Calculations on Cd4FeOTeSe3 (P1) with PBEsol+DMFT yield a largest lasting moment of a d shell in the paramagnet of 3.359 μB and a largest instantaneous moment of a d shell of 3.423 μB.

With PET-OMat-S+D3(BJ) (machine-learned potential), we obtain for ordered InSe0.5S0.5 (P63mc, hexagonal) a shear modulus (Hill average) of 15.85 GPa, a Young's modulus (Hill average) of 40.60 GPa, an elastic constant C11 of 69.90 GPa, an elastic constant C12 of 26.00 GPa, an elastic constant C13 of 15.80 GPa and an elastic constant C33 of 38.48 GPa.

With DFT (PBEsol), we obtain for a thin film exposing the (100) face of Ag4Al3 (about 11 Å thick ({211} on the underlying cubic axes), with Li for the outermost Ag) a work function of 2.9 eV.

With r²SCAN+rVV10, we obtain for a neutral In vacancy (site 6 of 7) in In7GaTe2Se6 (P3m1) (48-atom cell) a theoretical gap between filled and empty levels of 0.000 eV.

Calculations on Bi_S in silver thioarsenate (I-42m, tetragonal) (1 in 32) with DFT-LDA (remark: doubtful: the moment doesn't fit the electron count, so bands are partly filled on this k-mesh) yield a net spin moment of the cell of 0.750 μB and a largest spin moment on one atom of 0.359 μB.

Calculations on NaSr4Ta3O12 (Im-3m, cubic) with r²SCAN+rVV10 yield a formation energy of -3.2 eV per atom.

Calculations on the (101) face of Pd5Cu4 (I4/mmm, tetragonal) (6.7 Å film) with WC yield a work function of 4.9 eV.

With r2SCAN meta-GGA, we obtain for ordered Ba0.5Sr0.5Te (P4/mmm, tetragonal) a formation energy of -2.1 eV per atom.

Calculations on P_Se in Ba4BiSe2 (I41/amd, tetragonal) (1 in 8) with HSE06 hybrid DFT yield a substitution energy of 1.2 eV.

Calculations on a neutral Na vacancy (site 1 of 2) in Na2CdPbO4 (P2/m) (32-atom cell, from the pure elements) with r²SCAN+rVV10 (remark: doubtful: it includes the strain energy of another functional's geometry) yield a formation energy of 4.5 eV.

With HSE06 hybrid DFT, we obtain for Nb substituting for Ta in Sr2ScTaO6 (C2/m) (1 in 4) a lattice constant a of 9.838 Å, a lattice constant b of 5.694 Å, a lattice constant c of 5.717 Å, a mean distance from the doped site to its 6 nearest neighbours of 1.980 Å and a change in volume per atom of -0.081 %.

With DFT (PBEsol), we obtain for a neutral Ge vacancy (site 1 of 3) in ScGe2 (C2/c) (48-atom cell) a density of states within about 0.4 eV of the Fermi level of 0.435 states/eV per atom.

With HSE06 hybrid DFT, we obtain for LaYGa2 (P4/mmm, tetragonal) a density of states within about 0.2 eV of the Fermi level of 0.386 states/eV per atom and a mean Fermi velocity of 5.763 10⁵ m/s.

Calculations on HfAuAl (P-6m2) with DFT (PBEsol) yield an elastic Debye temperature of 307.4 K.

Calculations on a neutral Ti vacancy (next to 12 Ti) in Ti3Cu (P4/mmm) (32-atom cell) with BEEF-vdW (remark: doubtful: the average over energy may be far from the value at the Fermi level itself, and can even change the other way) yield a density of states within about 0.4 eV of the Fermi level of 1.191 states/eV per atom.

Calculations on P_Se (site 2 of 5) in Cd4Zn2Se5Te (P3m1, trigonal) (1 in 15) with r²SCAN+rVV10 yield a substitution energy of 1.9 eV.